First-principles data

crystal & symmetry & theory & relative weight of the Rashba component in the HSE06 conduction-band-edge spin texture [%] & valley splitting Δ$_v$ of the valence band edge at the HSE06 level [meV] & difference between the minimum direct gap and the fundamental gap (HSE06+SOC) [eV] \\
\hline
calcium bismuth telluride (Ca$_3$Bi$_2$Te$_6$) & R$\bar{3}$m & HSE06 with spin-orbit coupling & 0.00 & 0.000 & 0.00 \\